| Formula | Symmetry | experimental value | Method | Remark | E_form [eV/atom] |
|---|---|---|---|---|---|
| cubic AgCuGaY | F-43m | - | DFT (LDA) | - | -0.35 |
| In2AlPAs2 | P-3m1 | - | DFT-HSE06 | doubtful: it includes the strain energy of another functional's geometry | -0.13 |
| triclinic AlInSeTe₃Zn | P1 | - | DFT-PBEsol | - | -0.43 |
| BAl4NAs4 | Imm2 | - | SevenNet-0 (machine-learned potential) | - | -0.15 |
| Mg4CdS4Te | I4/m | - | DFT-r2SCAN | - | -1.30 |
| AuAg | P21/m | Ag0.5Au0.5 (alloy, Fm-3m): formation enthalpy -0.95 kcal/mol, or -0.0412 eV/atom (solid solution) | RPA@r2SCAN | doubtful: it includes the strain energy of another functional's geometry | -0.06 |
| AlGaSSe2 | Cc | - | DFT-PBEsol | - | -0.73 |
| orthorhombic Li₂SiSrTe₄ | I222 | - | PET-MAD-S 1.6 (machine-learned potential) | - | -1.02 |